## amorphous InGaZnO₄ with a surface OH density of 6.9 nm⁻², band of the rock of CH3 bonded to C (mixed with the rock of CH2 bonded to C and O; the highest in wavenumber of 3 such; 3 modes per cell) at the reacting site after the step O-H* + Si(OEt)4 → O-Si(OEt)3* + EtOH, 1.2 nm² surface cell
r²SCAN+rVV10 results
remark: one small patch, and a learned potential made the glass; the product may have lower forms
assigned motion's contribution to the vibrational band: 43 %

## hydroxylated α-cristobalite SiO₂(101) (single silanols, 4.9 OH/nm²), band of the rock of CH3 bonded to N (mixed with the antisymmetric N-C stretch of CH3 bonded to N; torsion of OH bonded to Si; the 2nd highest in wavenumber of 3 such; 8 modes per cell) at the reacting site after the step Zr-O-H* + Hf(NMe2)4 → Zr-O-Hf(NMe2)3* + HNMe2 (earlier: ZrCl4 binds at O-H and loses Cl as HCl, then H2O replaces the grafted group's Cl with OH, releasing HCl (three times)), 1.6 nm² surface cell
r²SCAN+rVV10 results
remark: the product may have lower forms
assigned motion's contribution to the vibrational band: 76 %

## clean Cu(110), band of the rock of CH3 bonded to Si (mixed with the antisymmetric Si-C stretch of CH3 bonded to Si; the lower in wavenumber of 2 such; 4 modes per cell) at the reacting site after the step SiMe3(NMe2) → SiMe3* + NMe2*, 1.1 nm² surface cell
r²SCAN+rVV10 results
remark: the product may have lower forms
assigned motion's contribution to the vibrational band: 57 %

## clean Ru(0001), band of the skeletal bend at C bonded to O, two Ru and W (mixed with the skeletal bend at C bonded to O and W; skeletal bend at W bonded to five C and four Ru; the highest in wavenumber of 3 such; one mode per cell) at the reacting site after the step W(CO)6 → W(CO)5* + CO*, 1.0 nm² surface cell
r²SCAN+rVV10 results
remark: the product may have lower forms
assigned motion's contribution to the vibrational band: 29 %

## β-Si₃N₄(0001) (NH₂: 6.0 nm⁻², NH: 6.0 nm⁻²), band of the rock of BH2 bonded to B and N (one mode per cell) at the reacting site after the step N-H* + B2H6 → N-B2H5* + H2, 1.5 nm² surface cell
r²SCAN+rVV10 results
remark: the product may have lower forms
assigned motion's contribution to the vibrational band: 59 %

## diamond(111), with one H on each top C atom, band of the rock of CH3 bonded to N (mixed with the antisymmetric Hf-N stretch of N bonded to two C and Hf; the 4th highest in wavenumber of 4 such; 3 modes per cell) at the reacting site after the step C-H* + Hf(NMe2)4 → C-Hf(NMe2)3* + HNMe2, 0.9 nm² cell
r²SCAN+rVV10 results
remark: the product may have lower forms
assigned motion's contribution to the vibrational band: 42 %